First-principles data

When 1,2,4-triazole adsorbed on Ru(0001), with a quarter layer of O in hcp hollows (2×2) (molecular adsorbate, areal density 0.99 nm⁻²) is calculated with r2SCAN+rVV10, the Q_Bader(adsorbate), net is 0.09 e and the adsorption-induced work function change is -0.54 eV.